[PBEsol] orthorhombic Sr₄Al₅Si (space group Amm2, No. 38): formation energy = -0.25 eV/atom
[rev-vdW-DF2] SrInN (space group P4/nmm): formation energy = -0.58 eV/atom
[PET-MAD-S 1.6 (machine-learned potential)] tetragonal Pd₄Ag₂ZnHg (space group P4/mmm, No. 123): formation energy = -0.24 eV/atom
[rVV10] tetragonal Mg₃Sc₄Al (space group P4/mmm, No. 123): formation energy = -0.15 eV/atom
[RPA@r2SCAN] rhombohedral Mg₂N (space group R3̄m, No. 166): formation energy = -0.60 eV/atom
[r²SCAN] rhombohedral FeMn₃Ni₃ (space group R3m, No. 160) (remark: doubtful: it includes the strain energy of another functional's geometry): formation energy = 0.37 eV/atom
[r²SCAN] tetragonal Sc₅Pt₄Zn (space group P4/mmm, No. 123): formation energy = -1.15 eV/atom
[HSE06] InB2As3 (space group P63/m) (remark: doubtful: it includes the strain energy of another functional's geometry): formation energy = 0.37 eV/atom
[GAM] tetragonal YCu₄Al₂ (space group I4/mmm, No. 139): formation energy = -0.23 eV/atom
[r²SCAN] tetragonal SrCaHf₂O₆ (space group P4/mmm, No. 123): formation energy = -3.65 eV/atom
[HSE06] tetragonal AgGeSeF (space group P4/nmm, No. 129) (remark: doubtful: it includes the strain energy of another functional's geometry): formation energy = -0.70 eV/atom
[MACE-MPA-0 (machine-learned potential)] tetragonal VNbMoRu₃ (space group P4mm, No. 99): formation energy = -0.14 eV/atom
[HSE06] orthorhombic ZnGaSnBi₃ (space group Imm2, No. 44): formation energy = 0.03 eV/atom
[r2SCAN+rVV10] triclinic AuScBrI₃ (space group P1, No. 1): formation energy = -1.18 eV/atom
[HSE06] triclinic InAsS₃Se (space group P1, No. 1): formation energy = -0.27 eV/atom
[r²SCAN] orthorhombic Pb₂Sn₂S₃Te (space group Pmm2, No. 25): formation energy = -0.46 eV/atom